Relaxed structures from a DFT study of Sn on Si's site at the C core of the basal 90° Shockley partial in SiC (P63mc)

They can include metastable forms and reference structures, such as a clean host or a free molecule. Learned potentials proposed many of the starting structures, and made any amorphous part.

The defect in the dipole's cell (C448Si447Sn, charge +2), relaxed in r2SCAN:
896
Lattice="19.5304 -20.1947 -1.4829 17.7455 20.1947 1.5496 0 0 12.3107" pbc="T T T"
C 7.011 -2.984 -0.086
Si 5.333 -2.256 -0.105
C 19.081 -17.97 -0.03
Si 20.88 -17.344 -0.028
C 20.977 -15.45 -0.01
C 15.686 -15.422 -0.014
Si 17.463 -14.796 -0.009
Si 22.773 -14.825 -0.004
C 17.499 -12.906 0.012
C 22.812 -12.919 0.023
Si 15.738 -12.27 0.014
Si 21.041 -12.284 0.021
C 10.431 -10.414 0.023
C 15.737 -10.394 0.033
C 21.052 -10.388 0.039
Si 13.965 -9.774 0.033
Si 19.273 -9.758 0.041
Si 24.62 -9.747 0.049
C 8.65 -7.952 0.004
Si 10.423 -7.356 0.037
C 31.809 -5.316 0.026
Si 6.935 -4.856 -0.035
Si 28.178 -4.593 0.035
C 33.724 -2.81 -0.008
C 28.168 -2.613 0
Si 31.958 -2.16 -0.021
Si 26.39 -12.303 0.052
C 26.402 -10.388 0.054
C 13.944 -7.898 0.051
C 19.252 -7.861 0.06
C 24.616 -7.829 0.064
C 29.974 -7.824 0.052
Si 15.699 -7.256 0.06
Si 21.023 -7.23 0.066
Si 26.399 -7.184 0.065
C 10.416 -5.51 0.06
C 15.649 -5.373 0.085
C 20.972 -5.337 0.087
C 26.384 -5.259 0.079
Si 12.142 -4.819 0.084
Si 17.395 -4.726 0.09
Si 22.74 -4.697 0.093
C 12.089 -2.935 0.132
C 17.285 -2.834 0.114
C 22.631 -2.798 0.122
Si 15.487 -2.219 0.124
Si 20.8 -2.19 0.117
Si 26.239 -2.098 0.128
C 20.597 -0.304 0.135
Si 18.779 0.325 0.127
Si 10.325 -2.412 0.159
C 15.267 -0.333 0.151
Si 13.436 0.278 0.198
Si 24.052 0.382 0.186
C 25.882 -0.223 0.299
C 9.902 -0.582 0.46
C 8.316 -0.595 1.12
C 29.58 -0.2 1.305
C 4.433 -2.876 1.445
Si 7.895 -2.412 1.447
Si 2.709 -2.216 1.448
C 2.922 -0.32 1.409
Si 4.757 0.291 1.362
Si 31.408 0.401 1.434
C 4.935 2.183 1.423
Si 18.236 -17.328 1.509
C 23.655 -15.47 1.53
C 18.323 -15.439 1.527
Si 14.835 -14.769 1.528
Si 20.109 -14.808 1.532
C 14.857 -12.891 1.549
Si 7.768 -7.351 1.537
C 7.781 -5.497 1.52
C 30.988 -2.758 1.53
Si 34.66 -2.189 1.526
Si 29.198 -2.075 1.502
C 34.857 -0.292 1.492
Si 36.671 0.335 1.503
C 31.579 2.28 1.502
Si 6.792 2.76 1.472
Si 33.36 2.891 1.513
Si 28.17 3.032 1.528
C 6.822 4.677 1.493
C 28.182 4.87 1.542
Si 29.951 5.46 1.539
Si 10.433 10.438 1.545
Si 15.778 10.407 1.55
C 15.799 12.31 1.529
C 21.1 12.283 1.532
Si 17.584 12.93 1.526
Si 22.872 12.887 1.534
Si 12.242 12.97 1.528
C 17.64 14.824 1.504
C 22.907 14.763 1.509
Si 19.432 15.448 1.5
Si 14.096 15.481 1.502
C 19.543 17.345 1.47
Si 17.801 17.992 1.47
C 20.149 -12.911 1.555
C 25.489 -12.944 1.578
Si 13.094 -12.265 1.551
Si 18.383 -12.279 1.555
Si 23.713 -12.295 1.567
C 13.09 -10.403 1.568
C 18.389 -10.392 1.575
C 23.726 -10.388 1.583
Si 11.315 -9.803 1.565
Si 16.615 -9.761 1.576
Si 21.943 -9.754 1.583
Si 27.294 -9.748 1.595
C 11.305 -7.944 1.576
C 16.59 -7.873 1.596
C 21.93 -7.849 1.601
C 27.297 -7.818 1.601
Si 13.056 -7.295 1.592
Si 18.354 -7.241 1.602
Si 23.707 -7.213 1.606
Si 29.081 -7.179 1.589
C 13.023 -5.424 1.619
C 18.299 -5.353 1.624
C 23.668 -5.31 1.626
C 29.091 -5.24 1.575
Si 9.547 -4.925 1.602
Si 14.756 -4.751 1.629
Si 20.057 -4.714 1.63
Si 25.446 -4.655 1.628
Si 30.921 -4.668 1.562
C 15.95 2.202 1.649
C 21.261 2.23 1.643
C 26.439 2.388 1.636
Si 17.709 2.839 1.638
Si 22.99 2.885 1.642
C 12.246 4.672 1.605
C 17.623 4.727 1.61
C 22.928 4.763 1.608
Si 8.631 5.289 1.561
Si 14.028 5.332 1.603
Si 19.383 5.368 1.605
Si 24.666 5.437 1.594
C 8.637 7.225 1.554
C 13.997 7.24 1.578
C 19.344 7.259 1.582
C 24.648 7.302 1.576
C 29.956 7.323 1.559
Si 12.209 7.863 1.57
Si 17.562 7.881 1.577
Si 22.871 7.898 1.578
Si 28.183 7.928 1.563
C 12.209 9.779 1.55
C 17.553 9.772 1.556
C 22.859 9.767 1.561
Si 21.09 10.398 1.555
Si 26.399 10.383 1.565
C 9.565 -3.099 1.668
C 14.659 -2.859 1.661
C 19.944 -2.819 1.653
C 25.361 -2.747 1.664
Si 12.873 -2.261 1.681
Si 18.132 -2.202 1.654
Si 23.495 -2.166 1.665
C 17.935 -0.316 1.668
C 23.246 -0.281 1.713
Si 16.116 0.31 1.681
Si 21.427 0.343 1.677
C 10.541 2.085 1.663
Si 12.323 2.769 1.654
C 12.588 -0.379 1.764
Si 10.716 0.183 1.895
Si 26.607 0.553 1.866
Si 7.496 0.198 2.749
Si 28.85 0.562 2.821
C 5.617 -0.363 2.874
C 19.092 -17.969 3.042
Si 20.897 -17.343 3.041
Si 6.935 -4.858 3.045
C 7.009 -2.987 2.994
Si 5.332 -2.257 2.972
C 32.208 -0.266 2.985
Si 2.067 0.321 2.958
Si 34.027 0.355 3.027
C 7.69 2.099 2.988
C 2.231 2.213 2.98
C 29.008 2.396 3.045
Si 4.053 2.827 2.974
Si 30.77 2.957 3.047
Si 5.932 5.332 3.035
C 14.971 14.842 3.044
C 20.287 14.807 3.043
Si 22.069 15.421 3.039
Si 16.775 15.463 3.039
C 16.884 17.364 3.014
C 15.685 -15.421 3.063
C 20.979 -15.45 3.066
Si 17.462 -14.795 3.068
Si 22.776 -14.826 3.073
C 17.498 -12.905 3.09
C 22.813 -12.92 3.099
Si 15.738 -12.27 3.092
Si 21.042 -12.284 3.098
Si 26.391 -12.316 3.123
C 10.431 -10.414 3.101
C 15.737 -10.394 3.11
C 21.053 -10.389 3.117
C 26.401 -10.396 3.129
Si 13.965 -9.775 3.111
Si 19.274 -9.758 3.118
Si 24.62 -9.75 3.126
C 8.65 -7.953 3.082
C 13.944 -7.899 3.129
C 19.252 -7.862 3.138
C 24.617 -7.831 3.141
C 29.974 -7.827 3.128
Si 10.423 -7.357 3.115
Si 15.699 -7.256 3.138
Si 21.024 -7.231 3.143
Si 26.399 -7.184 3.142
C 10.416 -5.511 3.14
C 31.809 -5.316 3.104
Si 28.178 -4.593 3.112
C 33.724 -2.81 3.07
C 28.168 -2.613 3.077
Si 31.958 -2.16 3.057
C 34.192 2.241 3.051
Si 9.555 2.689 3.144
C 9.533 4.625 3.119
C 14.944 4.71 3.148
C 20.284 4.738 3.149
C 25.552 4.833 3.134
C 30.811 4.82 3.073
Si 11.326 5.295 3.133
Si 16.715 5.355 3.144
Si 22.033 5.387 3.143
Si 27.304 5.475 3.091
C 11.314 7.22 3.11
C 16.677 7.253 3.12
C 22.001 7.269 3.12
C 27.298 7.329 3.1
Si 9.533 7.864 3.094
Si 14.889 7.872 3.114
Si 20.222 7.886 3.117
Si 25.522 7.918 3.111
C 9.539 9.789 3.083
C 14.885 9.773 3.092
C 20.21 9.768 3.097
C 25.513 9.774 3.105
Si 13.108 10.414 3.086
Si 18.44 10.404 3.091
Si 23.739 10.388 3.097
C 13.127 12.329 3.069
C 18.457 12.3 3.069
C 23.74 12.259 3.078
Si 14.92 12.942 3.065
Si 20.235 12.918 3.067
C 15.649 -5.374 3.163
C 20.972 -5.337 3.164
C 26.384 -5.259 3.156
Si 12.142 -4.819 3.162
Si 17.396 -4.727 3.168
Si 22.74 -4.697 3.171
C 12.089 -2.935 3.21
C 17.286 -2.834 3.191
C 22.631 -2.799 3.199
Si 10.324 -2.412 3.234
Si 15.488 -2.219 3.202
Si 20.8 -2.19 3.194
Si 26.239 -2.098 3.206
C 15.268 -0.334 3.229
C 20.597 -0.304 3.212
Si 18.78 0.325 3.204
C 13.264 2.17 3.202
C 18.618 2.216 3.181
C 23.876 2.263 3.187
Si 15.032 2.819 3.184
Si 20.363 2.855 3.177
Si 25.572 2.98 3.172
Si 13.438 0.278 3.276
Si 24.051 0.382 3.264
C 25.881 -0.223 3.376
C 9.902 -0.578 3.532
C 8.313 -0.567 4.177
C 29.579 -0.2 4.383
Si 4.758 0.291 4.44
C 4.432 -2.877 4.522
Si 7.892 -2.399 4.518
Si 2.709 -2.215 4.526
C 2.923 -0.319 4.488
Si 31.407 0.402 4.511
C 4.934 2.183 4.504
Si 6.781 2.763 4.512
C 19.547 17.35 4.545
Si 17.804 17.994 4.546
C 17.992 19.891 4.521
Si 18.236 -17.328 4.58
C 23.655 -15.471 4.608
C 18.323 -15.439 4.603
Si 14.835 -14.769 4.606
Si 20.109 -14.808 4.607
C 14.857 -12.891 4.627
C 20.149 -12.911 4.631
Si 13.094 -12.265 4.629
Si 18.383 -12.279 4.633
Si 23.713 -12.295 4.644
C 13.09 -10.404 4.645
Si 11.316 -9.803 4.643
Si 7.769 -7.352 4.614
C 7.781 -5.499 4.597
Si 30.921 -4.668 4.639
C 30.988 -2.758 4.607
Si 34.661 -2.189 4.603
Si 29.198 -2.075 4.58
C 34.859 -0.292 4.569
Si 36.676 0.336 4.578
C 31.577 2.28 4.579
Si 33.358 2.891 4.59
Si 28.17 3.032 4.605
C 6.821 4.675 4.572
C 28.182 4.87 4.619
Si 8.63 5.284 4.639
Si 29.951 5.46 4.617
C 8.638 7.219 4.633
C 29.956 7.323 4.637
Si 12.208 7.862 4.647
Si 28.183 7.928 4.64
C 12.209 9.778 4.627
C 17.553 9.772 4.633
C 22.859 9.766 4.639
Si 10.433 10.434 4.621
Si 15.779 10.407 4.627
Si 21.09 10.398 4.632
Si 26.399 10.383 4.642
C 15.8 12.311 4.607
C 21.1 12.283 4.61
Si 17.585 12.931 4.604
Si 22.872 12.887 4.611
Si 12.242 12.97 4.605
C 17.641 14.825 4.582
C 22.907 14.762 4.587
Si 14.096 15.481 4.579
Si 19.433 15.451 4.576
C 25.489 -12.944 4.653
C 18.389 -10.392 4.652
C 23.726 -10.388 4.66
Si 16.615 -9.761 4.654
Si 21.943 -9.755 4.66
Si 27.294 -9.748 4.669
C 11.305 -7.945 4.654
C 16.591 -7.873 4.674
C 21.93 -7.849 4.679
C 27.297 -7.818 4.677
Si 13.057 -7.296 4.67
Si 18.354 -7.241 4.68
Si 23.707 -7.213 4.683
Si 29.081 -7.179 4.665
C 13.023 -5.424 4.697
C 18.299 -5.353 4.702
C 23.668 -5.31 4.703
C 29.091 -5.24 4.652
Si 9.545 -4.921 4.679
Si 14.756 -4.751 4.706
Si 20.057 -4.714 4.707
Si 25.446 -4.655 4.706
C 9.56 -3.091 4.745
C 14.659 -2.859 4.738
C 19.944 -2.819 4.731
C 25.361 -2.747 4.742
Si 18.132 -2.202 4.732
Si 23.495 -2.166 4.742
C 17.936 -0.316 4.745
C 10.523 2.082 4.725
C 15.955 2.202 4.726
C 21.26 2.23 4.721
C 26.439 2.388 4.713
Si 12.317 2.767 4.724
Si 17.711 2.839 4.716
Si 22.99 2.885 4.72
C 12.244 4.671 4.681
C 17.624 4.727 4.687
C 22.928 4.763 4.686
Si 14.027 5.331 4.68
Si 19.384 5.368 4.683
Si 24.666 5.437 4.672
C 13.996 7.239 4.655
C 19.345 7.259 4.659
C 24.648 7.302 4.654
Si 17.562 7.881 4.655
Si 22.871 7.898 4.655
Si 12.874 -2.261 4.758
C 12.588 -0.378 4.841
C 23.246 -0.281 4.791
Si 16.118 0.31 4.758
Si 21.427 0.343 4.755
Si 26.606 0.553 4.942
Si 10.713 0.181 4.97
Si 7.497 0.199 5.816
Si 28.851 0.563 5.898
Si 5.331 -2.257 6.049
C 5.618 -0.363 5.95
Si 2.067 0.321 6.035
C 7.691 2.099 6.018
C 19.081 -17.97 6.114
Si 20.879 -17.343 6.11
C 20.977 -15.45 6.142
C 15.686 -15.422 6.141
Si 17.463 -14.796 6.146
Si 22.774 -14.825 6.15
Si 6.933 -4.859 6.119
C 7.006 -2.99 6.065
C 33.723 -2.81 6.147
Si 31.957 -2.16 6.134
C 32.207 -0.266 6.062
Si 34.026 0.356 6.103
C 2.231 2.213 6.058
C 34.191 2.241 6.125
C 29.008 2.396 6.123
Si 4.053 2.826 6.052
Si 30.77 2.957 6.125
Si 5.931 5.332 6.112
C 13.127 12.329 6.146
C 18.457 12.3 6.146
Si 14.92 12.942 6.142
Si 20.234 12.918 6.144
C 14.972 14.842 6.122
C 20.287 14.807 6.12
Si 22.069 15.421 6.117
Si 16.776 15.464 6.117
C 16.885 17.364 6.091
C 17.499 -12.906 6.168
C 22.811 -12.919 6.176
Si 15.738 -12.27 6.169
Si 21.04 -12.284 6.174
Si 26.39 -12.303 6.195
C 10.431 -10.414 6.179
C 15.737 -10.394 6.188
C 21.052 -10.388 6.195
C 26.402 -10.388 6.203
Si 13.965 -9.775 6.188
Si 19.273 -9.758 6.195
Si 24.62 -9.747 6.203
C 8.65 -7.952 6.16
C 13.944 -7.899 6.207
C 19.252 -7.861 6.215
C 24.616 -7.829 6.219
C 29.974 -7.825 6.205
Si 10.423 -7.356 6.192
Si 15.699 -7.256 6.216
Si 21.023 -7.23 6.22
Si 26.399 -7.185 6.22
C 10.416 -5.51 6.216
C 15.649 -5.374 6.24
C 20.972 -5.337 6.241
C 26.384 -5.259 6.234
C 31.809 -5.316 6.181
Si 12.143 -4.819 6.239
Si 17.396 -4.727 6.245
Si 22.74 -4.697 6.248
Si 28.178 -4.593 6.19
C 28.168 -2.613 6.155
Si 9.557 2.689 6.212
C 9.532 4.625 6.196
C 14.945 4.71 6.225
C 20.284 4.738 6.227
C 25.552 4.833 6.212
C 30.811 4.82 6.151
Si 11.326 5.294 6.21
Si 16.716 5.355 6.221
Si 22.033 5.387 6.221
Si 27.304 5.475 6.169
C 11.314 7.219 6.187
C 16.677 7.253 6.197
C 22.001 7.269 6.198
C 27.298 7.329 6.178
Si 9.533 7.863 6.172
Si 14.889 7.872 6.191
Si 20.222 7.886 6.195
Si 25.522 7.918 6.189
C 9.539 9.789 6.159
C 14.885 9.773 6.17
C 20.21 9.768 6.175
C 25.513 9.774 6.183
Si 13.108 10.414 6.163
Si 18.44 10.404 6.169
Si 23.739 10.388 6.175
C 23.74 12.258 6.155
C 12.091 -2.936 6.287
C 17.286 -2.834 6.269
C 22.631 -2.798 6.277
Si 10.328 -2.412 6.311
Si 15.488 -2.219 6.279
Si 20.8 -2.19 6.272
Si 26.239 -2.098 6.283
C 15.269 -0.334 6.306
C 20.597 -0.304 6.29
Si 18.78 0.325 6.282
Si 24.051 0.382 6.341
C 13.267 2.17 6.271
C 18.618 2.216 6.26
C 23.876 2.263 6.265
Si 15.034 2.819 6.258
Si 20.363 2.855 6.255
Si 25.573 2.98 6.25
Si 13.44 0.278 6.351
C 25.883 -0.223 6.454
C 9.905 -0.581 6.607
C 8.32 -0.586 7.234
C 29.577 -0.2 7.46
Si 4.757 0.29 7.518
C 4.432 -2.877 7.6
Si 7.893 -2.408 7.585
Si 2.708 -2.216 7.604
C 2.921 -0.32 7.566
C 34.856 -0.292 7.645
Si 31.408 0.402 7.589
C 4.935 2.182 7.585
Si 6.793 2.758 7.551
C 19.547 17.349 7.622
Si 17.804 17.994 7.624
C 17.992 19.891 7.599
Si 18.238 -17.329 7.66
C 23.655 -15.47 7.686
C 18.324 -15.44 7.681
Si 14.836 -14.769 7.684
Si 20.109 -14.809 7.686
C 14.857 -12.891 7.705
C 20.15 -12.911 7.709
C 25.48 -12.912 7.719
Si 13.094 -12.265 7.706
Si 18.384 -12.279 7.711
Si 23.707 -12.282 7.719
C 13.09 -10.403 7.723
C 18.389 -10.392 7.73
C 23.722 -10.379 7.738
Si 11.316 -9.803 7.721
Si 16.615 -9.761 7.731
Si 21.94 -9.75 7.738
Si 27.293 -9.747 7.748
C 11.305 -7.944 7.732
Si 7.768 -7.35 7.692
Si 13.056 -7.295 7.748
Si 29.081 -7.179 7.743
C 7.781 -5.496 7.675
C 29.091 -5.24 7.73
Si 30.921 -4.668 7.717
C 30.988 -2.758 7.685
Si 34.66 -2.189 7.68
Si 29.198 -2.076 7.657
Si 36.671 0.335 7.653
C 31.578 2.28 7.656
Si 33.36 2.891 7.667
Si 28.17 3.032 7.683
C 6.822 4.675 7.653
C 28.182 4.87 7.697
Si 8.63 5.288 7.716
Si 24.666 5.437 7.75
Si 29.951 5.46 7.695
C 8.637 7.223 7.712
C 13.998 7.24 7.733
C 19.344 7.259 7.737
C 24.648 7.302 7.732
C 29.956 7.323 7.715
Si 12.209 7.862 7.723
Si 17.562 7.881 7.733
Si 22.871 7.898 7.733
Si 28.183 7.928 7.718
C 12.209 9.778 7.704
C 17.553 9.772 7.711
C 22.859 9.767 7.717
Si 10.433 10.437 7.696
Si 15.778 10.407 7.705
Si 21.09 10.398 7.71
Si 26.399 10.383 7.72
C 15.8 12.311 7.684
C 21.1 12.283 7.688
Si 17.585 12.931 7.681
Si 22.871 12.886 7.689
Si 12.242 12.97 7.682
C 17.641 14.825 7.659
C 22.906 14.761 7.664
Si 14.096 15.482 7.657
Si 19.433 15.451 7.654
C 16.591 -7.873 7.751
C 21.928 -7.846 7.756
C 27.297 -7.817 7.755
Si 18.354 -7.241 7.757
Si 23.707 -7.212 7.761
C 13.023 -5.424 7.775
C 18.299 -5.353 7.78
C 23.668 -5.309 7.781
Si 9.546 -4.921 7.757
Si 14.756 -4.751 7.784
Si 20.056 -4.714 7.785
Si 25.447 -4.655 7.783
C 9.562 -3.093 7.82
C 14.659 -2.859 7.816
C 19.944 -2.819 7.808
C 25.362 -2.747 7.82
Si 12.874 -2.262 7.836
Si 18.132 -2.202 7.809
Si 23.495 -2.166 7.82
C 17.936 -0.316 7.823
Si 16.116 0.31 7.836
Si 21.428 0.343 7.832
C 10.552 2.083 7.786
C 15.951 2.202 7.804
C 21.261 2.23 7.799
C 26.44 2.388 7.791
Si 12.329 2.769 7.795
Si 17.709 2.839 7.794
Si 22.99 2.886 7.798
C 12.247 4.672 7.758
C 17.623 4.727 7.765
C 22.928 4.763 7.764
Si 14.028 5.332 7.757
Si 19.383 5.368 7.761
C 12.591 -0.38 7.917
C 23.247 -0.281 7.869
Si 10.722 0.184 8.041
Si 26.605 0.553 8.02
Si 7.52 0.171 8.866
C 5.619 -0.361 9.028
Si 28.852 0.563 8.977
C 7.795 2.035 8.958
C 7.012 -2.981 9.145
Si 5.332 -2.256 9.126
C 32.207 -0.266 9.139
Si 2.056 0.317 9.11
C 2.196 2.211 9.121
Si 4.002 2.822 9.111
C 19.084 -17.971 9.198
Si 20.884 -17.344 9.196
C 20.979 -15.451 9.221
C 15.686 -15.422 9.219
Si 17.464 -14.796 9.224
Si 22.775 -14.823 9.228
C 17.499 -12.906 9.245
Si 15.739 -12.27 9.247
C 8.65 -7.951 9.237
Si 6.936 -4.854 9.198
C 33.723 -2.81 9.225
C 28.168 -2.613 9.233
Si 31.957 -2.16 9.212
Si 34.027 0.355 9.181
C 34.192 2.24 9.204
C 29.008 2.396 9.201
Si 30.771 2.957 9.203
C 30.812 4.82 9.228
Si 5.924 5.379 9.176
Si 27.304 5.475 9.247
Si 9.539 7.876 9.247
C 9.541 9.796 9.235
C 14.885 9.773 9.247
Si 13.107 10.414 9.241
Si 18.439 10.404 9.246
C 13.126 12.329 9.224
C 18.457 12.3 9.224
C 23.74 12.259 9.233
Si 14.92 12.942 9.22
Si 20.235 12.918 9.222
C 14.971 14.842 9.199
C 20.287 14.806 9.198
Si 22.069 15.421 9.194
Si 16.775 15.463 9.194
C 16.884 17.363 9.167
C 22.815 -12.916 9.255
Si 21.042 -12.283 9.253
Si 26.39 -12.306 9.279
C 10.431 -10.414 9.256
C 15.737 -10.394 9.266
C 21.051 -10.388 9.272
C 26.4 -10.389 9.284
Si 13.965 -9.775 9.266
Si 19.273 -9.757 9.273
Si 24.619 -9.745 9.282
C 13.944 -7.899 9.284
C 19.252 -7.861 9.293
C 24.616 -7.828 9.297
C 29.974 -7.825 9.283
Si 10.423 -7.355 9.27
Si 15.699 -7.256 9.293
Si 21.022 -7.229 9.298
Si 26.399 -7.184 9.298
C 10.415 -5.509 9.295
C 15.649 -5.374 9.318
C 20.972 -5.336 9.32
C 26.384 -5.259 9.312
C 31.809 -5.316 9.259
Si 12.142 -4.818 9.317
Si 17.396 -4.727 9.323
Si 22.74 -4.696 9.326
Si 28.178 -4.593 9.268
C 17.286 -2.834 9.347
Si 20.8 -2.19 9.35
C 18.617 2.216 9.337
C 23.877 2.263 9.343
Si 9.585 2.682 9.264
Si 15.03 2.819 9.339
Si 20.363 2.855 9.333
Si 25.573 2.98 9.328
C 9.53 4.625 9.274
C 14.944 4.71 9.303
C 20.283 4.738 9.305
C 25.552 4.833 9.29
Si 11.327 5.295 9.287
Si 16.715 5.355 9.299
Si 22.033 5.387 9.299
C 11.316 7.221 9.264
C 16.676 7.253 9.275
C 22.001 7.269 9.276
C 27.298 7.329 9.255
Si 14.888 7.872 9.269
Si 20.222 7.886 9.273
Si 25.522 7.918 9.267
C 20.21 9.768 9.252
C 25.513 9.774 9.26
Si 23.739 10.388 9.253
C 12.089 -2.934 9.364
C 22.631 -2.798 9.355
Si 10.324 -2.409 9.388
Si 15.488 -2.219 9.357
Si 26.24 -2.098 9.361
C 15.267 -0.334 9.384
C 20.597 -0.304 9.368
Si 13.437 0.278 9.431
Si 18.779 0.325 9.36
Si 24.052 0.382 9.419
C 13.259 2.17 9.354
C 25.884 -0.223 9.532
C 9.904 -0.575 9.683
C 8.314 -0.559 10.331
C 29.578 -0.2 10.538
C 2.898 -0.34 10.643
Si 4.718 0.259 10.595
Si 18.238 -17.329 10.741
C 4.431 -2.875 10.678
Si 7.893 -2.395 10.673
Si 2.699 -2.226 10.682
Si 29.198 -2.075 10.735
C 34.856 -0.293 10.724
Si 36.672 0.334 10.733
Si 31.408 0.402 10.667
C 4.735 2.124 10.659
C 31.579 2.28 10.734
Sn 6.765 2.766 10.656
Si 33.36 2.891 10.746
C 6.826 4.876 10.732
C 17.64 14.824 10.737
C 22.908 14.763 10.742
Si 19.432 15.448 10.73
Si 14.096 15.481 10.735
C 19.543 17.344 10.698
Si 17.801 17.991 10.701
C 17.985 19.889 10.674
C 23.654 -15.47 10.763
C 18.324 -15.44 10.76
Si 14.836 -14.769 10.761
Si 20.109 -14.809 10.764
C 14.857 -12.891 10.782
C 20.15 -12.911 10.787
C 25.481 -12.912 10.824
Si 13.094 -12.265 10.784
Si 18.384 -12.279 10.788
Si 23.708 -12.282 10.803
C 13.09 -10.403 10.801
C 18.389 -10.392 10.808
C 23.722 -10.38 10.816
Si 11.316 -9.803 10.798
Si 16.615 -9.761 10.809
Si 21.94 -9.75 10.816
Si 27.293 -9.746 10.828
C 11.305 -7.945 10.809
C 16.59 -7.873 10.829
C 21.928 -7.846 10.834
C 27.297 -7.817 10.834
Si 7.768 -7.349 10.77
Si 13.056 -7.295 10.825
Si 18.354 -7.241 10.835
Si 23.707 -7.212 10.839
Si 29.081 -7.179 10.822
C 7.781 -5.496 10.752
C 29.092 -5.24 10.808
Si 9.545 -4.918 10.834
Si 30.921 -4.668 10.795
C 30.988 -2.758 10.763
Si 34.66 -2.19 10.758
Si 28.17 3.032 10.761
C 12.244 4.672 10.837
C 17.623 4.727 10.843
C 22.928 4.763 10.841
C 28.182 4.87 10.775
Si 8.649 5.332 10.796
Si 14.027 5.331 10.835
Si 19.383 5.368 10.839
Si 24.666 5.437 10.827
Si 29.951 5.46 10.773
C 13.997 7.24 10.811
C 8.654 7.251 10.788
C 19.344 7.259 10.815
C 24.648 7.302 10.809
C 29.956 7.323 10.792
Si 12.208 7.863 10.802
Si 17.561 7.881 10.81
Si 22.871 7.898 10.811
Si 28.183 7.928 10.796
C 12.209 9.779 10.783
C 17.553 9.772 10.789
C 22.859 9.767 10.794
Si 10.433 10.438 10.776
Si 15.778 10.407 10.783
Si 21.09 10.398 10.788
Si 26.399 10.383 10.798
C 15.799 12.31 10.762
C 21.1 12.284 10.765
Si 17.584 12.93 10.759
Si 22.872 12.888 10.767
Si 12.242 12.97 10.76
C 13.023 -5.423 10.852
C 18.299 -5.353 10.858
C 23.668 -5.309 10.859
Si 14.756 -4.751 10.862
Si 20.056 -4.714 10.863
Si 25.447 -4.655 10.861
C 9.561 -3.088 10.899
C 14.658 -2.859 10.894
C 19.944 -2.819 10.886
C 25.362 -2.747 10.897
Si 12.873 -2.261 10.914
Si 18.132 -2.202 10.887
Si 23.495 -2.166 10.898
C 17.935 -0.316 10.901
C 23.247 -0.281 10.946
Si 16.115 0.31 10.914
Si 21.427 0.343 10.91
C 10.519 2.082 10.881
C 15.95 2.202 10.882
C 21.26 2.23 10.877
C 26.44 2.388 10.869
Si 12.314 2.768 10.879
Si 17.709 2.839 10.872
Si 22.99 2.885 10.875
C 12.586 -0.378 10.996
Si 10.712 0.182 11.125
Si 26.606 0.553 11.099
Si 7.514 0.178 12.008
C 5.618 -0.359 12.105
Si 28.851 0.563 12.055
C 32.208 -0.266 12.217
Si 2.056 0.317 12.193
C 2.198 2.211 12.227
Si 4.003 2.821 12.224
C 16.884 17.363 12.246
Si 34.027 0.355 12.259
C 34.193 2.24 12.283
C 29.008 2.396 12.279
Si 30.771 2.957 12.28
C 30.812 4.82 12.306
Si 5.923 5.378 12.285
Si 27.304 5.475 12.324
C 11.316 7.222 12.344
C 27.298 7.329 12.333
Si 9.539 7.876 12.33
Si 14.888 7.872 12.347
Si 25.522 7.918 12.344
C 9.541 9.797 12.318
C 14.884 9.773 12.325
C 20.21 9.768 12.33
C 25.513 9.774 12.338
Si 13.107 10.414 12.319
Si 18.439 10.404 12.324
Si 23.739 10.388 12.33
C 13.126 12.329 12.302
C 18.457 12.3 12.302
C 23.741 12.259 12.311
Si 14.92 12.942 12.297
Si 20.234 12.918 12.3
C 14.971 14.842 12.277
C 20.286 14.807 12.276
Si 22.069 15.421 12.272
Si 16.775 15.463 12.272
C 7.784 2.03 12.353
C 13.257 2.17 12.433
C 18.617 2.216 12.415
C 23.877 2.263 12.42
Si 9.582 2.683 12.399
Si 15.028 2.819 12.416
Si 20.363 2.855 12.41
Si 25.573 2.98 12.406
C 9.534 4.628 12.352
C 14.943 4.71 12.381
C 20.283 4.738 12.382
C 25.552 4.833 12.367
Si 11.327 5.297 12.367
Si 16.715 5.354 12.377
Si 22.033 5.387 12.376
C 16.676 7.252 12.352
C 22.001 7.269 12.353
Si 20.222 7.886 12.35
C 17.985 19.889 13.756
